Hf$_2$Zr$_2$Al$_3$C$_6$ (P6$_3$/mmc) / r2SCAN / total magnetic moment per atom 0.0 μB per atom
NaFe$_3$(SO$_4$)$_2$(OH)$_6$ (C2) / r2SCAN+U / total magnetic moment per atom 0.0 μB per atom
Mg2GaSbN4 (Pmn21) / r2SCAN / total magnetic moment per atom 0.0 μB per atom
Na3PaO4 (P2/c) / r2SCAN+rVV10 / total magnetic moment per atom 0.0 μB per atom
Zn$_3$As$_2$S$_6$ (I$\bar{4}$3m) / r2SCAN / total magnetic moment per atom 0.0 μB per atom
Ti$_6$Al$_4$C$_7$ (P$\bar{6}$m2) / r2SCAN / total magnetic moment per atom 0.0 μB per atom
Mg$_4$AuGaSi (P4/mmm) / r2SCAN / total magnetic moment per atom 0.0 μB per atom
Mg$_9$Ag$_6$Sb$_8$ (F$\bar{4}$3m) / r2SCAN / total magnetic moment per atom 0.0 μB per atom
Mg$_2$GaWO(OH)$_5$Se$_2$ (Pm) / r2SCAN+rVV10 / total magnetic moment per atom 0.0 μB per atom
AgGeTaO5 (C2/c) / r2SCAN / total magnetic moment per atom 0.0 μB per atom
MgGa$_2$GeN$_4$ (Cmc2$_1$) / r2SCAN+rVV10 / total magnetic moment per atom 0.0 μB per atom
NbC6 (R-3m) / r2SCAN / total magnetic moment per atom 0.0 μB per atom
Nb$_4$VC$_5$ (I4/m) / r2SCAN / total magnetic moment per atom 0.0 μB per atom
Zr3AsSe2 (P-6m2) / r2SCAN (remark: the magnetic order is undecided) / total magnetic moment per atom 0.1 μB per atom
TmYO$_2$BrCl (P3m1) / r2SCAN+D4 (remark: 4f moments left out) / total magnetic moment per atom 0.0 μB per atom
LiNi$_7$O$_8$ (Fm$\bar{3}$m) / r2SCAN (remark: the magnetic order is undecided) / total magnetic moment per atom 0.1 μB per atom